Simulation summary

## N2 Na1 Nb1 (R-3m)
r2SCAN+rVV10 results
shear modulus μ: 106 GPa
E: 257 GPa

## CsMnBr$_{3}$ (cesium manganese bromide) (Pm-3m)
r2SCAN+U results
ΔH$_{f}$: -1.61 eV atom⁻¹